Within harmonic transition-state theory on RPBE//rev-vdW-DF2, the reaction CH2CHCHCH2O* + O* → CH2CHCHCHO* + OH* on Rh(211) is found to have a log10 of the forward rate constant in s⁻¹ (200 °C, per site at unit coverages) of -1.1, a log10 of the forward rate constant in s⁻¹ (300 °C, per site at unit coverages) of 1.3, a log10 of the forward rate constant in s⁻¹ (400 °C, per site at unit coverages) of 3.1 and a log10 of the backward rate constant in s⁻¹ (300 °C, per site at unit coverages) of -7.8.